orthorhombic AuNaS (Ccce); r2SCAN; energy above the convex hull 0.0 meV per atom; cohesive energy of the solid 3.27 eV atom⁻¹; density 6.06 g/cm3; energy of formation including the spin-orbit interaction -0.779 eV atom⁻¹